DFT results

1. cubic CaGa2O4 (Fd-3m): DD-RSH-CAM computed maximum bandgap in the neighbourhood of the Fermi energy 6.146 eV, computed energy gap between occupied and unoccupied states 6.146 eV
2. tetragonal CaAu6Si2 (P4/mmm): DFT (PBEsol) mean density of states in a window of roughly ±0.4 eV centred on EF 0.304 states/eV per atom